Computed values

Calculations on amorphous Ni61Si23Mg16 with r2SCAN meta-GGA (remark: a learned potential made the glass; not converged) yield a thermopower at 300 K of -1.2 μV K⁻¹.